First-principles data

Within r2SCAN meta-GGA, Al3V [I4/mmm] (D0_22 structure) is found to have an a of 3.742 Å and a lattice parameter c of 8.234 Å. Within DFT-LDA, Mg-substituted BeO in the layered hexagonal phase, kept flat, with Mg at 16.7% cation-site occupancy (fully relaxed, single Be40Mg8O48 SQS) (remark: not checked against measurements) is found to have a lattice constant a of 2.807 Å and a lattice constant c of 4.556 Å. polar orthorhombic (Pca21) Hf0.25Zr0.75O2 with Y on 6.25% of the cation sites and compensating vacancies on 1.56% of the O sites (stress-free, one quasi-random Zr23Hf7Y2O63 cell) was studied in DFT (PBEsol), where its lattice constant a equals 5.260 Å, its lattice constant b equals 5.058 Å and its lattice constant c equals 5.091 Å. Zn-Hf co-doped h-BN-like AlN (16.7% Zn, 16.7% Hf of cation sites), constrained to be planar (-1% biaxial strain relative to the wurtzite phase's (0001) plane, one Al32Zn8Hf8N48 SQS cell) was studied in r2SCAN meta-GGA (remark: not checked against measurements), where its lattice constant a equals 3.186 Å and its lattice constant c equals 4.707 Å. Within r²SCAN+rVV10, rutile TiO2 with 1 Sr for Ti and 2 Ta for Ti in 16 formula units (lowest arrangement found, stress-free, space group P1, the ideal rutile cell's axes a ≤ b) (remark: not checked against measurements; the rutile cell can't hold a distortion that may lower it) is found to have an a of 4.646 Å, a lattice parameter b of 4.649 Å, a lattice parameter c of 3.025 Å, a volume per formula unit of 32.66 Å3 and a largest absolute difference between a cell angle and 90° of 0.6 °. Within DFT-LDA, rutile TiO2 with 1 Gd for Ti and 1 interstitial H in 16 formula units (lowest arrangement found, stress-free, space group P1, the ideal rutile cell's axes a ≤ b) (remark: not checked against measurements; the rutile cell can't hold a distortion that may lower it) is found to have an a of 4.533 Å, a lattice parameter b of 4.626 Å, a lattice parameter c of 2.966 Å, a volume per formula unit of 31.09 Å3 and a largest absolute difference between a cell angle and 90° of 0.8 °. Within DFT-LDA, Zn-Si co-doped h-BN-like AlN (16.7% Zn, 16.7% Si of cation sites), constrained to be planar (-1% biaxial strain relative to the wurtzite phase's (0001) plane, one Al32Zn8Si8N48 SQS cell) (remark: not checked against measurements) is found to have a lattice constant a of 3.048 Å and a lattice constant c of 4.656 Å. layered hexagonal (held flat) GaN with Ca on 16.7% of the cation sites and Zr on 16.7% of the cation sites (clamped to the wurtzite phase's (0001) plane at +2% biaxial strain, one quasi-random Ga32Ca8Zr8N48 cell) was studied in r²SCAN+rVV10 (remark: not checked against measurements), where its lattice constant a equals 3.423 Å and its lattice constant c equals 4.842 Å. SnS2 [P-3m1] (1T-type polytype) was studied in r²SCAN+rVV10, where its a equals 3.663 Å and its lattice parameter c equals 5.958 Å. Within r²SCAN+rVV10, a CaTiO3-based perovskite alloy with 4 Sr on the Ca sublattice and 4 Zr on the Ti sublattice per 8 formula units (P1, one SQS, σij = 0, pseudocubic frame with a ≤ b ≤ c) (remark: not checked against measurements) is found to have an a of 3.939 Å, a lattice parameter b of 3.964 Å, a lattice parameter c of 4.004 Å and a volume per formula unit of 62.53 Å3. Within HSE06 hybrid DFT, the polar Pca2₁ phase of HfO2 with 6.25 cat.% La and 3.12 cat.% W (fully relaxed, single Hf29La2WO64 SQS) (remark: not checked against measurements) is found to have a lattice constant a of 5.284 Å, a lattice constant b of 5.076 Å and a lattice constant c of 5.099 Å. Within DFT (PBEsol), polar orthorhombic (Pca21) ZrO2 with Al on 12.5% of the cation sites and compensating vacancies on 3.12% of the O sites, with the dopants filling adjacent cation planes in turn, normal to the polar phase's c axis (stress-free, Zr28Al4O62 cell) (remark: not checked against measurements; the polar phase is strongly distorted) is found to have a lattice constant a of 5.235 Å, a lattice constant b of 5.026 Å and a lattice constant c of 5.038 Å. Within DFT (PBEsol), polar orthorhombic (Pca21) ZrO2 with La on 12.5% of the cation sites and W on 6.25% of the cation sites (stress-free, one quasi-random Zr26La4W2O64 cell) (remark: not checked against measurements) is found to have a lattice constant a of 5.330 Å, a lattice constant b of 5.129 Å and a lattice constant c of 5.145 Å. a perovskite (BaZrO3)_8 cell with 1 Ba missing and Ta occupying 2 of the Zr positions (most favorable arrangement found, cell and ions relaxed, space group R-3m, referred to pseudo-cubic axes a ≤ b ≤ c) was studied in r²SCAN+rVV10 (remark: not checked against measurements), where its a equals 4.149 Å, its lattice parameter b equals 4.149 Å, its lattice parameter c equals 4.149 Å, its volume per formula unit equals 71.42 Å3, its ⟨B–X–B⟩ angle (B = octahedral cation, X = bridging anion) equals 175.0 ° and its largest absolute difference between a cell angle and 90° equals 0.2 °. rock salt GaN with Li on 8.33% of the cation sites and Ti on 16.7% of the cation sites (stress-free, one quasi-random Ga36Ti8Li4N48 cell) was studied in r²SCAN+rVV10 (remark: not checked against measurements), where its lattice constant a equals 4.222 Å. wurtzite ZnO:Sc with 12.5% cation-site substitution and 6.25% of cation sites vacant for charge compensation (fully relaxed, single Zn39Sc6O48 SQS) was studied in r²SCAN+rVV10, where its lattice constant a equals 3.276 Å and its lattice constant c equals 5.091 Å. Within r²SCAN+rVV10, a SrTiO3-based perovskite alloy with 2 Ba on the Sr sublattice and 2 Hf on the Ti sublattice per 8 formula units (one SQS supercell, zero stress, Cc symmetry, apc ≤ bpc ≤ cpc) (remark: not checked against measurements) is found to have an a of 3.967 Å, a lattice parameter b of 3.967 Å, a lattice parameter c of 3.995 Å, a volume per formula unit of 62.85 Å3, a ⟨B–X–B⟩ angle (B = octahedral cation, X = bridging anion) of 168.6 ° and a largest absolute difference between a cell angle and 90° of 0.1 °. rock salt ZnO with Na on 8.33% of the cation sites and In on 8.33% of the cation sites (stress-free, one quasi-random Zn40Na4In4O48 cell) was studied in DFT (PBEsol) (remark: not checked against measurements), where its lattice constant a equals 4.321 Å. Within DFT (PBEsol), zinc blende Al0.67Sc0.33N with C on 4.17% of the anion sites and O on 4.17% of the anion sites (fully relaxed, single Al32Sc16C2N44O2 SQS) (remark: not checked against measurements) is found to have a lattice constant a of 4.540 Å. Within DFT-LDA, LaLuO3 perovskite ((111) film at 0% biaxial strain, space group Pnma, pseudocubic axes a ≤ b ≤ c) (remark: not checked against measurements) is found to have an a of 4.086 Å, a lattice parameter b of 4.086 Å, a lattice parameter c of 4.120 Å, a volume per formula unit of 68.80 Å3, a ⟨B–X–B⟩ angle (B = octahedral cation, X = bridging anion) of 142.7 ° and a largest absolute difference between a cell angle and 90° of 0.5 °. Cr-substituted GaN in the layered hexagonal phase, kept flat, with Cr at 4.17% cation-site occupancy (fully relaxed, single Ga46Cr2N48 SQS) was studied in r²SCAN+rVV10 (remark: not checked against measurements), where its lattice constant a equals 3.312 Å and its lattice constant c equals 4.667 Å. hexagonal wurtzite AlN with 2.08% anion-site As doping (Al48N47As periodic cell, no epitaxial constraint, relaxed lattice) was studied in DFT (PBEsol) (remark: not checked against measurements), where its lattice constant a equals 3.131 Å and its lattice constant c equals 5.012 Å. Within r2SCAN meta-GGA, zinc blende AlN with Zn on 8.33% of the cation sites and Ge on 8.33% of the cation sites (stress-free, one quasi-random Al40Zn4Ge4N48 cell) (remark: not checked against measurements) is found to have a lattice constant a of 4.392 Å. Within RPBE, NiSi2 [Fm-3m] (C1 (fluorite) crystal structure) is found to have an a of 5.475 Å. In experiments on it, a = 5.395 Å (fluorite).